First-principles data

[PBEsol+DMFT] tetragonal TiCoNiAl (P4222): calculated bandgap = 0.00 eV
[N12] orthorhombic Ba2Ru4As3P (Amm2): calculated bandgap = 0.00 eV
[DD-RSH-CAM] K2InBiBr6 (R3): calculated bandgap = 2.43 eV
[r2SCAN] FePtPd3Ir3 (Pmm2), on the lattice of FePtPd3Ni3: calculated bandgap = 0.00 eV